Simulation summary

Compound  Case  Method  Remark  Log10 of the Eyring rate per bond in s⁻¹ (80 °C, 1 mol/L of etchant)
Si–O bond cleavage in the silicon oxynitride cluster model SiF₃-OSi(NH₂)₃ by F⁻ in aqueous solution  3 added explicit waters, c(etchant) = 1 mol/L, along the associative path  PBE0-D3(BJ)/SMD//B3LYP-D4  this method missed its lab check; the change with temperature is unreliable  6.0